formula; symmetry; system; method; remark; result
tetragonal Ge2 Ru2 Y1; I4/mmm, tetragonal; cell and coordinates from the r²SCAN meta-GGA; r2SCAN + SOC; -; "ballistic conductance per area (across the (001) plane) 0.607 ×10¹⁵ S/m²; ballistic conductance per area (across the (100) plane) 0.435 ×10¹⁵ S/m²; ballistic conductance per area (across the (110) plane) 0.423 ×10¹⁵ S/m²; ballistic conductance per area (across the (101) plane) 0.472 ×10¹⁵ S/m²; ballistic conductance per area (across the (111) plane) 0.429 ×10¹⁵ S/m²"
rhombohedral yttrium oxyfluoride; -; Mo_Y; DD-RSH-CAM; "a charge may not be stable; the carriers may be the host's own"; lowest stable charge -5 e
tetragonal rutile tin dioxide; -; Ta_Sn, defect charge +1, conc. 1E20 cm-3, temp. 300 K, relaxation-time approx., w/o free-carrier scattering; HSE06 (partly with r2SCAN force constants) + T-matrix and Boltzmann transport; "the same calculation in r2SCAN missed its lab check on dopants that give free carriers; the defect's scattering is probably a little low"; "phonon frequency (below which 50% of the heat is carried) 2.8 THz; phonon mean free path (below which 50% of the heat is carried) 73 nm"
Cu(111) with a terrace Cl density of 1.1 per nm²; -; etch step *Cu + *Cl → CuCl(g) (the Cu is an adatom, and takes Cl from the terrace), in-plane supercell area: 0.88 nm2; transition-state theory on rev-vdW-DF2//r2SCAN+rVV10; "not checked against measurements; a higher saddle may lie on the way; the products lie above the transition state"; "log10 of the rate constant of crossing the barrier in s⁻¹ (25 °C) 10.5; log10 of the rate constant of crossing the barrier in s⁻¹ (250 °C) 11.3; log10 of the rate constant of crossing the barrier in s⁻¹ (600 °C) 11.8"
anatase TiO2 with 2 Te for Ti in 8 formula units; -; one quasi-random cell, stress-free, space group P-1, the ideal anatase cell's axes a ≤ b; PBEsol; the same calculation in r2SCAN+rVV10 missed its lab check; "soft-mode frequency along a 62 cm-1; soft-mode frequency along b 113 cm-1; soft-mode frequency along c 113 cm-1; soft-mode share of the ionic permittivity along a 0.10; soft-mode share of the ionic permittivity along b 0.24; soft-mode share of the ionic permittivity along c 0.46"
cubic lead telluride (PbTe); Fm-3m, cubic; cleavage along the (110) plane, interlayer spacing 2.31 Å at the cut, mixed Pb/Te termination on both faces; PBEsol on rescaled r2SCAN geometries; not checked against measurements; "relaxed work of separation (both faces together, in the 1×1 cell) 0.882 J/m²; rigid work of separation (both faces together, unrelaxed) 0.984 J/m²; peak traction (in rigid separation, estimated at r2SCAN's peak opening) 6.10 GPa"
interstitial-type O defect near the boundary of non-crystalline HfO2 on non-crystalline InGaZn4O7; -; 3.3 Å into the amorphous InGaZn4O7 from interface 1, bonded to 1 O + 2 Zn at charge 0, bonded to 1 Hf + 3 Zn at charge -2; HSE06; "one site in one model; a metastable level; the glass itself may hold the carrier; includes a wider rearrangement of the stack; the defect moves or rebonds away from this site; its depth differs with its charge; this method missed its lab check"; "transition level above valence band of amorphous InGaZn4O7 (0/-1) 1.75 eV; transition level below conduction band of amorphous InGaZn4O7 (0/-1) 0.73 eV; transition level above valence band of amorphous HfO2 (0/-1) 1.44 eV; transition level below conduction band of amorphous HfO2 (0/-1) 4.11 eV"
the gas-phase dissociative electron attachment e⁻ + PH(OMe) → P(OMe)⁻ + H; -; -; B2GP-PLYP-D3(BJ)//ωB97X-D3(BJ); not checked against measurements; thermochemical threshold energy at 0 K 2.46 eV
cyclic C(CCO)CCHCHCH adsorbed on the Rh(211) surface; -; -; r2SCAN+rVV10//rev-vdW-DF2; "the same calculation in rev-vdW-DF2 missed its lab check; the slab's lower magnetic state isn't used"; formation energy (against H2O(g), CH4(g) and H2(g)) 7.99 eV
δ-ZnCl2(100) surface; -; reaction Zn* + 2 Cl* + 2 CH3CN(g) → Zn vacancy + ZnCl2(CH3CN)2(g) at a top Zn atom (originally bonded to 4 Cl), in-plane supercell area: 1.82 nm2; ωB97M-V//r2SCAN+rVV10; not checked against measurements; overall reaction energy per atom removed 1.41 eV
the reaction CHNH2* → CNH2* + H* on Ru(0001); -; -; RPBE//rev-vdW-DF2; -; activation barrier from the adsorbed reactant 0.17 eV
monoclinic IGZO (InGaZnO4); P2/m, monoclinic; Li_Zn-Zn_Ga complex, cation-ordered phase, lowest-total-energy configuration at each defect charge; HSE06; "the supercell may bias an open shell's anisotropy; not checked against measurements"; "transition level above the valence band top at a hydrostatic volume change of -1.5% (0/-1) 0.626 eV; transition level above the valence band top at a hydrostatic volume change of +1.5% (0/-1) 0.772 eV; transition level above the valence band top at -1% strain under uniaxial stress along [100] (0/-1) 0.636 eV; transition level above the valence band top at +1% strain under uniaxial stress along [100] (0/-1) 0.758 eV"
W (110), bare; -; "reaction Mo(PhEt)2 → C16H19Mo* + H* (by C-H scission; Mo(PhEt)2 = bis(ethylbenzene)molybdenum) at a full inhibitor layer of trimethoxy(propyl)silane (bound by Si(nPr)(OMe)3 → SiC5H13O2* + CH2O* + ½ H2; 2.0 per nm²), less one molecule per cell,, surface cell area 1.48 nm², p = 10 Pa"; transition-state theory on rev-vdW-DF2//r2SCAN+rVV10; "not checked against measurements; from a constrained structure, not a true saddle; the reference layer relaxed to a lower form; with estimated vibrations"; "log10 of the reverse rate constant in s⁻¹ (250 °C) 7.8; log10 of the reaction probability per collision (250 °C) 0.0"
a-In2O3; -; In atom (bonded to 6 O at 2.06 to 2.51 Å), sample 3, generated by quenching, no defect introduced; r2SCAN; "such values missed their lab check, which had only other elements; a learned potential made the glass"; "quadrupole coupling C_Q of ¹¹⁵In 259 MHz; field-gradient asymmetry η 0.59"
bare (110)-oriented molybdenum surface; -; "F atom (in F3W; bonded to W, and to Mo of the surface; one of 2 alike) of the adsorbed product of the step WF4* → WF3* + F* (earlier: WF6 dissociates at its bond to F, then the fragment gives F to the face), adsorption density 0.89 nm⁻²"; r2SCAN ΔSCF on r2SCAN+rVV10 geometries; "its lab check passed, but had no case like this; the product may have lower forms"; core-level F 1s binding energy (from the Fermi level, calibrated to one measured line) 684.48 eV
Mg substituting for W in amorphous W2N; -; unweighted average over sites; PBEsol on r2SCAN geometries; "not checked against measurements; a learned potential made the glass; only 2 sites gave a value; sites were chosen for an easy hop of the host's atom"; "binding energy to a neighbouring W vacancy (positive if they attract) 0.08 eV; barrier to hop into a neighbouring W vacancy 0.64 eV; activation energy of the vacancy hop relative to W's own (barrier difference less binding) -1.65 eV"
crystalline Si3Ge (P-4m2) with 7.5×10²⁰ cm⁻³ of In impurities at 2.08% Si-site occupancy; -; ordered alloy, periodic array of neutral dopants, site beside 2 Si and 2 Ge, at the undoped r2SCAN lattice, site symmetry mm2, no spin-orbit coupling; LAK on r2SCAN geometries; "not checked against measurements; another form is close in energy, and other methods may prefer it; the mass is rough, as the band is strongly mixed"; band velocity relative to the undoped band's (corrected for the array's band folding, at the Fermi surface) 0.94
isolated neutral Te–Xe atom pair; -; lowest electronic state found, relative to the separated-atom limit; scalar-relativistic MP2; not checked against measurements; "interaction energy (0.8 Å apart) 808.0 eV; interaction energy (0.9 Å apart) 518.8 eV; interaction energy (1 Å apart) 336.2 eV; interaction energy (1.1 Å apart) 223.6 eV; interaction energy (1.2 Å apart) 152.8 eV; interaction energy (1.3 Å apart) 106.4 eV"
the gas-phase dissociative electron attachment e⁻ + Al(allyl)Me2 → AlMe2 + allyl⁻; -; -; B2GP-PLYP-D3(BJ)//ωB97X-D3(BJ); not checked against measurements; thermochemical threshold energy at 0 K 2.42 eV
fourth intermediate in the aqueous oxidation of the Ga-As bond of GaCl2(H2O)-AsH2 (a cluster model of GaAs) by Br2; -; "3 further explicit waters, etchant at 1 mol/L, multistep oxidation; at this point: with the bond whole and a new group other than water on the metal after the oxidant has split"; ωB97M-V/SMD//B3LYP-D4; -; "Ga-As Wiberg bond order (bond to the leaving group) 0.58; intrinsic atomic orbital charge on the central Ga 0.73 e; intrinsic atomic orbital charge on the leaving As 0.77 e; Ga-Br Wiberg bond order (new bond) 0.56"
BPSG with an atomic ratio B:P:Si = 3:2:14 (modeled as Si28B6P4O75); -; reaction B-O + H2 → B-H + H-O of one molecule with one B-O bond, at one 1.35 Å bond picked for a low transition state, with the attacked B bonded to 3 O, and the leaving O to 1 B and 1 Si at an angle of 134° to the bond, with the molecule beside it, before it reacts; r2SCAN+rVV10; the glass is a bond-switching model; "Bader charge of the attacked B 2.44 e; Bader charge of the leaving O -1.61 e; Bader charge of the molecule's attacking H -0.08 e; Bader charge of the transferred H 0.09 e"
gaseous SnMe3(OH)⁺; -; doublet, cation of: hydroxotrimethyltin; ωB97X-D3(BJ); -; "highest Hirshfeld spin population on one methyl ligand 0.72; Hirshfeld spin population on the hydroxo ligand 0.07"
Al; Fm-3m; free-standing 2.96 nm thick (110) film, 21 atomic layers, 300 K, current along [001]; PBEsol on rescaled r2SCAN geometries; not checked against measurements; "ballistic conductance per width 48.6 G₀/nm; ballistic conductance per cross-sectional area 1.26 ×10¹⁵ S/m²; ratio to the bulk's ballistic conductance per area 0.817; ratio to the bulk's conductivity (at the same constant relaxation time) 0.705"
gaseous GaMe2(OH); -; name: hydroxodimethylgallium; ωB97M-V//ωB97X-D3(BJ); -; "C 2p share of the orbital emptied by vertical ionization 70 %; O 2p share of the orbital emptied by vertical ionization 10 %; Ga 4p share of the orbital emptied by vertical ionization 7 %; H 1s share of the orbital emptied by vertical ionization 5 %; root-mean-square radius of the orbital emptied by vertical ionization 2.0 Å"
cleavage of the Si–O bond by aqueous OH⁻ in the SiF3-OSi(OH)3 cluster model of SiO2; -; plus 3 explicit H2O, etchant conc. 1 M, proceeding associatively; r2SCAN-D4/SMD//B3LYP-D4; this method missed its lab check; "Gibbs energy of the reactant complex relative to the separated reactants (25 °C) -28.8 kJ/mol; Gibbs energy of the first intermediate relative to the separated reactants (adduct, 25 °C) -87.9 kJ/mol; Gibbs energy of the second transition state relative to the separated reactants (Si-O forms, 25 °C) -48.4 kJ/mol; Gibbs energy of the second intermediate relative to the separated reactants (adduct, 25 °C) -57.5 kJ/mol; Gibbs energy of the third transition state relative to the separated reactants (Si-O breaks and 3 H transfers, 25 °C) -29.7 kJ/mol; Gibbs energy of the product complex relative to the separated reactants (25 °C) -80.1 kJ/mol"
fluorinated monoclinic ZrO2(-111), with 18.0 F per nm²; -; etch step *ZrF5 + HCl(g) → *ZrF5-Cl + H (on 1 O) (HCl splitting its H-Cl bond), 1.33 nm² cell; RPBE//r2SCAN+rVV10; "not checked against measurements; a lower path may exist; a surface atom is also pulled from its site; the surface is metastable, as it has a lower form"; "activation barrier (from the adsorbed state) 1.16 eV; transition-state energy (relative to the separated reactants) 1.46 eV; overall barrier (largest rise from any state to a later one) 1.46 eV"
amorphous hydrogenated silicon carbide (a-SiC:H) containing 42 at.% hydrogen (Si40C44H60 model); -; reaction Si-CH3 + HCl → Si-Cl + CH4 of one molecule with one Si-CH3 bond, one representative site: d(Si–C) = 1.89 Å, attacked Si neighbors 4 C, leaving C neighbors 3 H + 1 Si, ∠Si–C–X = 111°, 111°, 112° from this bond; r2SCAN+rVV10; "this method missed its lab check on reaction energies; the glass is a bond-switching model"; reaction energy (from the free gas and the empty glass, with the by-product removed to the gas, negative if favourable) -1.28 eV
amorphous In-Ga-Zn oxide (In:Ga:Zn = 2:3:1); -; O atom (bonded to 1 In, 1 Ga and 1 Zn at 1.84 to 2.22 Å), defect-free, quenched sample 1; LAK on r2SCAN geometries; "such values missed their lab check; a learned potential made the glass"; quadrupole coupling C_Q of ¹⁷O 4.75 MHz
SiCl* dissociation to Cl* + Si* over Si-terminated Mo3Si(110); -; -; harmonic transition-state theory on RPBE//rev-vdW-DF2; -; "log10 of the forward rate constant in s⁻¹ (200 °C) 8.4; log10 of the forward rate constant in s⁻¹ (300 °C) 9.1; log10 of the forward rate constant in s⁻¹ (400 °C) 9.6; log10 of the backward rate constant in s⁻¹ (300 °C, per site at unit coverages) 10.1"
a-Al2O3 (7.2 OH/nm²); -; reaction OH* + EtOH → OEt* + H2O (EtOH = ethanol), surface cell area 1.11 nm², p = 10 Pa; transition-state theory on r2SCAN+rVV10; "this method missed its lab check on sticking probabilities; one patch of a glass that a learned potential made; the slab has a lower form"; "Arrhenius activation energy of the reaction from the adsorbed state (250 °C) 0.85 eV; log10 of the prefactor of the reaction from the adsorbed state in s⁻¹ (250 °C) 12.7; log10 of the rate constant of the reaction from the adsorbed state in s⁻¹ (250 °C) 4.5; log10 of the reverse rate constant in s⁻¹ (250 °C) 10.2; log10 of the reaction probability per collision (250 °C) -2.6"
amorphous SiO2 with 4.1 OH per nm²; -; "reaction O-H* + Hf(OtBu)4 → O-Hf(OtBu)3* + tBuOH (Hf(OtBu)4 = tetrakis(tert-butoxo)hafnium) at a full inhibitor layer of acetic acid (bound by AcOH + OH* → C2H3O2* + H2O; 3.4 per nm²), 1.45 nm² cell"; rev-vdW-DF2//r2SCAN+rVV10; "not checked against measurements; an unconfirmed saddle; one patch of a glass that a learned potential made; the slab has a lower form"; "transition-state energy (relative to the separated reactants) -0.17 eV; activation barrier (from the adsorbed state) 0.82 eV"
the gas-phase dissociation CrO2(OH)2 → CrO2(OH) + OH; -; -; r2SCAN-D4//ωB97X-D3(BJ); "not checked against measurements; the double hybrid and the other functionals disagree"; bond dissociation energy at 0 K 3.79 eV